With optB86b-vdW, we obtain for the AgYS₂ (001) surface (P4̄2₁m) (4.1 Å thick film) (remark: doubtful: it includes the strain energy of another functional's geometry) a surface energy of 0.55 J/m2.